Simulation summary

[r2SCAN meta-GGA] CuAu-I ordered InGaAs2 (P-4m2), Sc on Ga's site, an ordered alloy, in its lowest form at each charge (remark: not checked against measurements): V_rel (q = 0) = 11.4 Å^3, formation energy sensitivity to equibiaxial tensile strain in the (001) plane for the defect with charge 0, ∂E_form/∂ε = -73 meV/%, slope of the formation energy with tensile strain under uniaxial stress along [100] of the tetragonal cell, charge 0 = -36 meV/%
[rev-vdW-DF2] α-cristobalite SiO2(101) surface with 4.9 single silanol groups per nm², band of the O-H stretch of hydrogen-bonded OH bonded to Si (one mode per cell) at the reacting site before the step Y-O-H* + HfCl4 → Y-O-HfCl3* + HCl (earlier: YCp3 binds at O-H and loses Cp as CpH, then H2O replaces the grafted group's Cp with OH, releasing CpH (twice)), slab model with a cell area of 1.6 nm² (remark: not checked against measurements; one OH had gained or lost an atom beforehand, which the equation doesn't show): out-of-plane IR intensity per cell = 160 km/mol
[optB88-vdW//rev-vdW-DF2] SiH3N(CH3)2 on silicon-terminated tetragonal MoSi2(112) with a pre-existing C6H6 coverage of 1.8 per nm², periodic surface cell of 1.65 square nanometres (remark: the same calculation in rev-vdW-DF2 missed its lab check on clean surfaces; an adsorbed state may be short-lived; the clean surface's cell may differ in width): ΔE_ads relative to the clean surface (positive = weaker adsorption) = 0.43 eV
[r2SCAN molecular dynamics] clean TiN(100) after substituting O for N at 11.2 nm⁻², recoil ejection of TiO from the surface, kick along the outward normal to the group TiO as a whole with ligands that it shared with its neighbours, which has 4 Ti-O and 3 O-Ti bonds to the surface and whose Ti lies 0.88 Å below the highest atom, 0.71 nm² cell at 0 K, one trajectory after a recoil of 7.328 eV, the departing fragment being the kicked atoms with any ligands that hung on them, less any that have broken away: out-of-plane kinetic energy of the departing fragment at 12.82 fs = 5.85 eV, out-of-plane kinetic energy of the departing fragment at 25.28 fs = 4.07 eV, out-of-plane kinetic energy of the departing fragment at 41.71 fs = 2.36 eV, out-of-plane kinetic energy of the departing fragment at 63.97 fs = 0.81 eV, out-of-plane kinetic energy of the departing fragment at 111.15 fs = 0.48 eV, out-of-plane kinetic energy of the departing fragment at 167.29 fs = 0.10 eV